In2GeS [I-42d], (110) surface, 8.5 Å film
functional: HSE
surface energy σ: 0.45 J/m^2

TaNiGe [Pnma], (010) surface, 5.6 Å film
functional: LDA
remark: doubtful: it includes the strain energy of another functional's geometry
surface energy σ: 2.90 J/m^2

Mg2ZnO3 [Ama2], (010) surface, 11.9 Å film
functional: r²SCAN+D3(BJ)-ATM
surface energy σ: 1.01 J/m^2

Al2O3 [P63/mmc], (10-10) surface, 7.8 Å film
functional: HSE
surface energy σ: 1.48 J/m^2
experimental value: Al2O3 (phase not stated): mean surface energy 0.905 J/m² (polycrystal)

Ba2P [Fd-3m], (001) face, 13.1 Å thick
functional: PBEsol+D3(BJ)-ATM
surface energy σ: 0.46 J/m^2

CoPtCu [P4mm], (110) surface, 3.8 Å film
functional: SevenNet-0 (machine-learned potential)
surface energy σ: 1.79 J/m^2

CoNi5Cu4 [P4/mmm], (110) face, 7.0 Å thick
functional: EAM (force field)
surface energy σ: 1.73 J/m^2

MgHg2ZnS4 [R3m], (11-20) face, 8.0 Å thick
functional: GGA-PBEsol
surface energy σ: 0.35 J/m^2